Computed values

| Formula | Symmetry | Case | Theory | Remark | Result |
|---|---|---|---|---|---|
| orthorhombic Bi$_2$BaSe$_4$ | Cmcm, #63 | free carriers (electrons) | r2SCAN+SOC | The undoped crystal's own electrons and holes change the coefficient by 10 μV/K or more up to 10¹⁸ per cm³ at 600 K and up to 10¹⁹ at 900 K, and the second set's often at heavier doping and lower temperature too. Those values hang on the gap, and on giving electrons and holes the same relaxation time. r2SCAN usually makes a gap too narrow. HSE06 gives these bands a gap of 0.38 eV | maximum S²σ/τ at 300 K for abs(S) ≥ 100 μV/K 1.5 ×10¹⁰ W/(m K² s); maximum S²σ/τ at 600 K for abs(S) ≥ 100 μV/K 4.9 ×10¹⁰ W/(m K² s); maximum S²σ/τ at 900 K for abs(S) ≥ 100 μV/K 12 ×10¹⁰ W/(m K² s) |
| BaZn2Si2O7 | Cmcm | - | r²SCAN | without LO-TO splitting | highest optical phonon frequency at Γ 1028 cm-1 |
| monoclinic InAgTeSe | Cc, #9 | - | r2SCAN and r2SCAN+rVV10 | - | largest ω$_{LO}$ among the polar modes 220 cm-1 |
| Ca2SnTe3 | Immm | - | r2SCAN+rVV10 | - | root-mean-square displacement of calcium atoms along a at 298 K 0.109 Å; r.m.s. amplitude of vibration of calcium parallel to the b axis at 298 K 0.113 Å; rms displacement of Ca along c at 298 K 0.111 Å; root-mean-square displacement of tin atoms along a at 298 K 0.128 Å; r.m.s. amplitude of vibration of tin parallel to the b axis at 298 K 0.138 Å; rms displacement of Sn along c at 298 K 0.129 Å |